DFT results

Ga₄N₃As in No. 156, uniaxially strained by -3% along [11̄00]
functional: DFT-r2SCAN
remark: without LO-TO splitting
highest Γ-point phonon frequency: 652 cm⁻¹